DFT results

Within r2SCAN+rVV10, the (221) face of Nb₃Ag (space group Pm3̄n, cubic) is found to have a work function of 3.9 eV. Within DFT (r2SCAN), the (103) face of PrMo₂Si₂C (space group P4/mmm, tetragonal) is found to have a work function of 3.5 eV. Within DFT (r2SCAN), the (111) surface of Fe8NiRh3 (space group P4/mmm) is found to have a work function of 4.1 eV. Within DFT (r2SCAN), the (001) surface of BaCu4Al4 (space group I4/mmm) is found to have a work function of 2.1 eV. Within DFT (r2SCAN), the (001) surface of Sc2Zr (space group Cmcm) is found to have a work function of 3.8 eV. Within DFT (r2SCAN), the (0001) surface of LiAlB4 (space group P6/mmm) is found to have a work function of 1.7 eV. Within DFT (r2SCAN), the (013) face of Cr₃SiB₄ (space group Pmmm, orthorhombic) is found to have a work function of 4.8 eV. Within DFT (r2SCAN), the (201) face of AuIr₃O₈ (space group Cmmm, orthorhombic) is found to have a work function of 6.4 eV. The (100) face of In₄Bi₃ (space group Cmcm, orthorhombic) was studied in r2SCAN+rVV10, where its work function equals 4.3 eV. The (311) face of C15 LaMg₂ was studied in DFT (r2SCAN), where its work function equals 3.3 eV. The (010) surface of Hf10CuGa2Sb5 (space group Cm) was studied in r2SCAN+rVV10, where its work function equals 4.3 eV. Within DFT (r2SCAN), the (311) face of NbRuB (space group Pmma, orthorhombic) is found to have a work function of 4.5 eV.